Computed values

Crystal	Symmetry	Case	Theory	Remark	Result
gas-phase dissociative electron attachment e⁻ + OiPr → MeCHO + CH3⁻	-	parent molecule: isopropoxyl radical	ωB97M-V//ωB97X-D3(BJ)	not checked against measurements	0 K thermochemical limit for the reaction 0.24 eV
clean Ru(0001)	-	reaction HfCl4 → HfCl3* + Cl* at a full inhibitor layer of acetylacetone (enol) (bound by Hacac → C5H7O2* + ½ H2; 2.5 per nm²), less one molecule per cell,, lateral cell area: 1.57 nm²	r2SCAN+rVV10	not checked against measurements	TS energy relative to separated reactants -1.91 eV; ΔETS = ETS(with inhibitor) − ETS(without inhibitor), best site on each surface 0.91 eV; reaction energy before product desorption, relative to the separated reactants -2.49 eV
atomic I surface species on the Al-terminated (110) face of Al3Ti	-	-	r2SCAN+rVV10//rev-vdW-DF2	the same calculation in rev-vdW-DF2 missed its lab check on binding energies	Gibbs adsorption energy within the harmonic approximation at 200 °C and 10 Pa -1.77 eV; Gibbs adsorption energy within the harmonic approximation at 300 °C and 10 Pa -1.56 eV; Gibbs adsorption energy within the harmonic approximation at 400 °C and 10 Pa -1.36 eV
mono-Cl-terminated Si(100)-(2×1) (one Cl bonded to each dimer atom)	-	etch step (*Si)2SiCl2 + Cl(g) → (*Si)SiCl3 + *Si• (Cl• breaking the Si-Si back bond; once the site has reacted with 1 Cl2), lateral cell area of 1.18 nm²	transition-state theory on HSE06-D3(BJ)//r2SCAN+rVV10 with a ωB97M-V cluster correction	r2SCAN+rVV10 missed its lab check on barriers; includes the strain of a crowded layer; semilocal DFT tends to lower or remove radicals' barriers; the path was followed in a higher electronic state; the saddle may be that of another motion; without the halogen atom's spin-orbit coupling	log10 r (r in s⁻¹ per free site) from the gas phase at 1 Torr, 600 °C 4.6
tetragonal ZrO2	-	silicon at an interstitial site (Si_{i}), best-case growth conditions for incorporation, μ_Si = -0.1 eV with the elemental standard state as zero	r2SCAN with HSE06 band edges	a lower state may be missing; the guest may have taken a host atom's site; not checked against measurements	defect formation energy of the 0 charge state for EF at the valence band edge 6.26 eV
AlH(CH3)2F* → AlH(CH3)2* + F* on the Al-terminated Al3Ta(110) surface	-	-	r2SCAN+rVV10//rev-vdW-DF2	the same calculation in rev-vdW-DF2 missed its lab check	ETS − EIS, with the adsorbed reactant as initial state 0.64 eV
Si3Ge (P-4m2) with As on 12.5% of the Ge sites (1.5×10²¹ cm⁻³)	-	ordered alloy, periodic array of neutral dopants, at the undoped r2SCAN lattice	r2SCAN meta-GGA	not checked against measurements	SOC-induced change in EF − E_CBM (undoped host, rigid-band approximation, same electron concentration) 0.000 eV
polar orthorhombic ZrO2 whose cation sites are 3.12% La and 3.12% Ga, with 1.56% of the O sites vacant to compensate	-	at zero stress, single quasirandom Zr30LaGaO63 supercell without domain walls, tensor axes: 1 long axis, 3 along P (P = 0 in fluorite)	r2SCAN meta-GGA	not checked against measurements	piezoelectric modulus e33 -1.55 C/m²; piezoelectric modulus e31 -1.72 C/m²; piezoelectric modulus e32 -1.99 C/m²; piezoelectric modulus e15 -0.24 C/m²; piezoelectric modulus e24 0.60 C/m²
4H-SiC	P6_3mc	magnesium-vacancy pair (MgSi–VSi), polytype: 4H, charge: +1, electron spin: 3/2, sites: quasi-cubic Si + quasi-cubic Si, symmetry: ~C1	DD-PBE0 on HSE06 geometries	such values missed their lab check; a state with opposed spins is lower; the ground state is unsure; not corrected for spin contamination; values under 150 MHz may be the supercell's	axial ZFS DSS from the spin-spin interaction alone -945 MHz; spin-spin ZFS parameter abs(ESS) 63 MHz
diamond-cubic Ge	Fd-3m	Sb on Ge's site next to a vacancy of Ge, net spin 2 μB at charge -1 and 1 μB at charge -2	HSE06 + one-dimensional multiphonon theory	the spin is unsure; depends on the cell's size; from an extrapolated curve; other routes probably dominate; such values missed their lab check badly, and real capture can be far faster	direct multiphonon hole capture cross-section at 300 K, charge state -2 3.1e-21 cm²; direct multiphonon hole capture cross-section at 150 K, charge state -2 2.1e-24 cm²; direct multiphonon hole capture cross-section at 450 K, charge state -2 2e-19 cm²; hole capture coefficient Cp at 300 K by direct multiphonon capture, initial charge state -2 5.8e-14 cm³/s; thermal activation energy of σp near 300 K, hole capture by the defect in charge state -2 0.28 eV
Si2* → 2 Si* on Mo(321)	-	-	harmonic transition-state theory on optB88-vdW//rev-vdW-DF2	the same calculation in rev-vdW-DF2 missed its lab check on barriers	log10 of the backward rate constant in site⁻¹ s⁻¹ at 300 °C and unit coverages 8.4
beta-Si3N4	-	antimony at the silicon position (SbSi), q = 0, S = 1/2, approximate Cs symmetry	HSE06 hybrid DFT	this charge is never the stable one	spin population summed over all N atoms 0.61 electrons; spin population summed over all Sb atoms 0.32 electrons; spin population summed over all Si atoms 0.07 electrons
wurtzite AlN with Zn on 25% of the cation sites and Hf on 25% of the cation sites	-	stress-free, one quasi-random Al24Zn12Hf12N48 cell	DFT-LDA	the same calculation in r2SCAN+rVV10 missed its lab check	ε∞ perpendicular to c 5.97; electronic contribution-only relative permittivity ε∞,33, 3 ∥ c 6.27
polar orthorhombic HfO2 whose cation sites are 6.25% Y and 3.12% Si, with 1.56% of the O sites vacant to compensate	-	at zero stress, single quasirandom Hf29Y2SiO63 supercell without domain walls, tensor axes: 1 long axis, 3 along P (P = 0 in fluorite)	r2SCAN meta-GGA	not checked against measurements	C44 80 GPa; C55 73 GPa; C66 113 GPa
bare GaN(10-10)	-	Cl atom (bonded to Ga of the surface) of reacted SiH2Cl2 (split into ClH2Si (on Ga and N) and Cl (on Ga)), coverage 1.01 per nm²	r2SCAN ΔSCF on r2SCAN+rVV10 geometries	not checked against measurements; other products may be lower	Cl 2p3/2 binding energy shift relative to Cl bonded to Si in gas-phase SiH2Cl2 -2.72 eV; Cl 2p3/2 binding-energy shift excluding final-state relaxation, relative to Cl bound to Si in gaseous SiH2Cl2 -0.81 eV; core-hole screening part of the Cl 2p3/2 CLS relative to Cl bonded to Si in an isolated SiH2Cl2 molecule -1.91 eV
hydroxylated m-HfO2(-111) with terminal and bridging OH coverages of 2.3 and 2.3 nm⁻²	-	O atom (bonded to Ru, and to Hf of the surface; one of 2 alike) of intact adsorbed RuO4, adsorbed at a surface density of 0.76 × 10¹⁴ per cm²	PBEsol ΔSCF on r2SCAN+rVV10 geometries	its lab check passed, but had no case like this; less sure, as electrons probably drifted into a level that the hole pulls down	O 1s XPS peak position on a binding-energy scale zeroed at the adsorbate-free surface's vacuum level and calibrated with one measured line 535.73 eV; binding energy offset of the oxygen 1s photoemission peak from the substrate's own peak 0.38 eV